the aqueous conversion of [Ge(C6H5O7)]⁻ (distorted trigonal pyramidal, singlet, ligand bound by 1 alcohol O and 2 carboxyl O, protonated at carboxyl O) to [Ge(C6H6O7)(OH)]⁻ (trigonal pyramidal, singlet, ligand bound by 1 alcohol O and 1 carboxyl O, protonated at carboxyl O ×2), balanced by liquid water; ligand, in any protonation state: citrate
functional: LC-ωPBE-D3(BJ)/SMD//B3LYP-D4 with no outer waters
remark: not checked against measurements
standard ΔG at 25 °C: 25.2 kJ mol⁻¹

aqueous conversion of [Hg(C3H4N2)2(H2O)2]²⁺ (distorted seesaw, singlet, ligand bound by 2 ring N, protonated at ring N ×2) to [Hg(C3H4N2)2(H2O)]²⁺ (T-shaped, singlet, ligand bound by 2 ring N, protonated at ring N ×2), balanced by liquid water; ligand, in any protonation state: pyrazole
functional: PBE0-D3(BJ)/SMD//B3LYP-D4 with no outer waters
remark: not checked against measurements
standard ΔG at 25 °C: 1.7 kJ mol⁻¹

aqueous conversion of [Ge(C2O4)2(OH)(H2O)]⁻ (octahedral, singlet, ligand bound by 4 carboxyl O) to [Ge(C2O4)2(OH)]⁻ (trigonal bipyramidal, singlet, ligand bound by 4 carboxyl O), balanced by liquid water; ligand, in any protonation state: oxalate
functional: r²SCAN-D4/SMD//B3LYP-D4 with no outer waters
remark: not checked against measurements
standard ΔG at 25 °C: 14.0 kJ mol⁻¹

aqueous conversion of [Cu(C5HF6O2)(H2O)4]⁺ (octahedral, doublet, ligand bound by 2 carbonyl O) to [Cu(C5HF6O2)(H2O)3]⁺ (square pyramidal, doublet, ligand bound by 2 carbonyl O), balanced by liquid water; ligand, in any protonation state: hexafluoroacetylacetonate
functional: r²SCAN-D4/SMD//B3LYP-D4 with no outer waters
remark: not checked against measurements
standard ΔG at 25 °C: 3.5 kJ mol⁻¹

aqueous conversion of [Ce(CO3)(H2O)7]⁺ (capped square antiprismatic, doublet, ligand bound by 2 O) to [Ce(HCO3)(OH)(H2O)5]⁺ (capped trigonal prismatic, doublet, ligand bound by 1 O, protonated at O), balanced by liquid water; ligand, in any protonation state: carbonate
functional: r²SCAN-D4/SMD//B3LYP-D4 with no outer waters
remark: not checked against measurements; Ce's f orbital was held fixed, which can move it by several kJ/mol
standard ΔG at 25 °C: 23.5 kJ mol⁻¹

aqueous conversion of [Ga(C10H13N2O8)(H2O)] (octahedral, singlet, ligand bound by 2 amine N and 3 carboxyl O, protonated at carboxyl O) to [Ga(C10H13N2O8)] (octahedral, singlet, ligand bound by 2 amine N and 4 carboxyl O, protonated at carboxyl O), balanced by liquid water; ligand, in any protonation state: ethylenediaminetetraacetate
functional: LC-ωPBE-D3(BJ)/SMD//B3LYP-D4 with no outer waters
remark: not checked against measurements
standard ΔG at 25 °C: -5.1 kJ mol⁻¹

aqueous conversion of [Mn(C3H4N2)2(H2O)5]²⁺ (pentagonal bipyramidal, sextet, ligand bound by 2 ring N, protonated at ring N ×2) to [Mn(C3H4N2)2(H2O)4]²⁺ (octahedral, sextet, ligand bound by 2 ring N, protonated at ring N ×2), balanced by liquid water; ligand, in any protonation state: pyrazole
functional: r²SCAN-D4/SMD//B3LYP-D4 with no outer waters
remark: not checked against measurements
standard ΔG at 25 °C: -18.9 kJ mol⁻¹

aqueous conversion of [V(C6H4O2)(H2O)4]⁺ (octahedral, triplet, ligand bound by 2 phenolic O) to [V(C6H5O2)(OH)(H2O)3]⁺ (octahedral, triplet, ligand bound by 1 phenolic O and 1 phenolic OH, protonated at coordinated phenolic O), balanced by liquid water; ligand, in any protonation state: catecholate
functional: LC-ωPBE-D3(BJ)/SMD//B3LYP-D4 with no outer waters
remark: not checked against measurements
standard ΔG at 25 °C: 10.3 kJ mol⁻¹

aqueous conversion of [Co(CH2N5)(OH)(H2O)4]⁺ (octahedral, singlet, ligand bound by 1 ring N) to [Co(CH2N5)(OH)(H2O)3]⁺ (trigonal bipyramidal, quintet, ligand bound by 1 ring N), balanced by liquid water; ligand, in any protonation state: 5-aminotetrazolate
functional: LC-ωPBE-D3(BJ)/SMD//B3LYP-D4 with no outer waters
remark: not checked against measurements; a structure keeps a stray imaginary mode
standard ΔG at 25 °C: -1.8 kJ mol⁻¹

aqueous conversion of [WO2(C4H4O5)(OH)]⁻ (distorted octahedral, singlet, ligand bound by 1 alcohol O and 2 carboxyl O, protonated at carboxyl O) to [WO(C4H3O5)(OH)2]⁻ (octahedral, singlet, ligand bound by 1 alcohol O and 2 carboxyl O), balanced by liquid water; ligand, in any protonation state: L-malate
functional: PBE0-D3(BJ)/SMD//B3LYP-D4 with no outer waters
remark: not checked against measurements
standard ΔG at 25 °C: 2.2 kJ mol⁻¹

aqueous conversion of [FeCl3(OH)(H2O)]⁻ (trigonal bipyramidal, sextet) to [FeCl3(OH)]⁻ (tetrahedral, sextet), balanced with H2O(l)
functional: ωB97M-V/SMD//B3LYP-D4 with 12 explicit outer waters and a learned potential's vibrations
remark: not checked against measurements; unsure by about 10 kJ/mol
standard ΔG at 25 °C: 3.0 kJ mol⁻¹

aqueous conversion of [VO2(C2H4O2)2(H2O)2]⁺ (distorted octahedral, singlet, ligand bound by 2 carboxyl O, protonated at carboxyl O ×2) to [VO2(C2H4O2)2(H2O)]⁺ (trigonal bipyramidal, singlet, ligand bound by 2 carboxyl O, protonated at carboxyl O ×2), balanced by liquid water; ligand, in any protonation state: acetate
functional: ωB97M-V/SMD//B3LYP-D4 with no outer waters
remark: not checked against measurements
standard ΔG at 25 °C: 5.4 kJ mol⁻¹